Calculated properties

Si-O bond hydrolysis of Si(OH)$_3$-OH with H$_2$SO$_4$ assistance in aqueous medium, 3 more waters included explicitly, 1 mol dm⁻³ etchant with its components already associated, proceeds associatively by PBE0-D3(BJ)/SMD//B3LYP-D4 (remark: this method missed its lab check) => Gibbs energy of the reactant complex relative to the separated reactants (25 °C) 11.1 kJ/mol, Gibbs energy of the first intermediate relative to the separated reactants (adduct, 25 °C) 55.9 kJ/mol, Gibbs energy of the second intermediate relative to the separated reactants (adduct, 25 °C) 59.2 kJ/mol, Gibbs energy of the third transition state relative to the separated reactants (Si-O breaks, 25 °C) 65.0 kJ/mol, Gibbs energy of the product complex relative to the separated reactants (25 °C) 9.3 kJ/mol
the aqueous cleavage of the Si-N bond of Si(OH)3-NHSiH3 (a cluster model of silicon nitride) by OH⁻, no further explicit waters, etchant at 1 mol/L, associative path by ωB97M-V/SMD//B3LYP-D4 (remark: this method missed its lab check; with so few waters the separated reactants lie too high, so the etchant seems too reactive) => Gibbs energy of the reactant complex relative to the separated reactants (25 °C) -50.9 kJ/mol, Gibbs energy of the first transition state relative to the separated reactants (Si-O forms, 25 °C) 4.0 kJ/mol, Gibbs energy of the intermediate relative to the separated reactants (adduct, 25 °C) -36.7 kJ/mol, Gibbs energy of the second transition state relative to the separated reactants (Si-N breaks and H transfer, 25 °C) 19.3 kJ/mol, Gibbs energy of the product complex relative to the separated reactants (25 °C) -61.1 kJ/mol
oxidation of the Si–Ge bond in the SiGe cluster model Si(GeH$_3$)(OH)$_2$-GeH$_3$ by HO$_2$⁻ in water, multistep oxidation in 1 M etchant with 6 extra explicit solvent waters by PBE0-D3(BJ)/SMD//B3LYP-D4 (remark: this method missed its lab check) => Gibbs energy of the reactant complex relative to the separated reactants (25 °C) -20.0 kJ/mol, Gibbs energy of the first transition state relative to the separated reactants (Si-O forms, 25 °C) 27.4 kJ/mol, Gibbs energy of the intermediate relative to the separated reactants (adduct, 25 °C) 1.4 kJ/mol, Gibbs energy of the second transition state relative to the separated reactants (Ge-O forms, Si-Ge breaks, O-O breaks and H transfer, 25 °C) 11.3 kJ/mol, Gibbs energy of the product complex relative to the separated reactants (25 °C) -453.9 kJ/mol
aqueous cleavage of the B-O bond of B(OH)F-OSi(OH)3 (a cluster model of borosilicate glass) by F⁻ with NH4⁺, 3 more waters included explicitly, 1 mol dm⁻³ etchant with its components already associated, proceeds associatively by r2SCAN-D4/SMD//B3LYP-D4 (remark: this method missed its lab check) => Gibbs energy of the reactant complex relative to the separated reactants (25 °C) 2.5 kJ/mol, Gibbs energy of the first intermediate relative to the separated reactants (adduct, 25 °C) -31.5 kJ/mol, Gibbs energy of the second intermediate relative to the separated reactants (adduct, 25 °C) 19.4 kJ/mol, Gibbs energy of the product complex relative to the separated reactants (25 °C) -22.3 kJ/mol